Calculated properties

non-defective Al-O bond near the Al₂SiO₅-on-GaN(0001) interface, 1.4 Å into the amorphous Al2SiO5 from interface 1, the Ga face, (0001), of GaN against Al2SiO5, total charge 0, reaction: among the atoms of Al-O + HF, a step that breaks O-H, O-Al, O-Al, Al-F, Al-O and Al-F and forms O-H, Al-O, Al-F and Al-O | HSE (remark: one path at one site in one model; an end point may not be fully relaxed; the path dips below its end; not checked against measurements) | energy of the reaction-path end point relative to the neutral site and HF at infinite separation 0.89 eV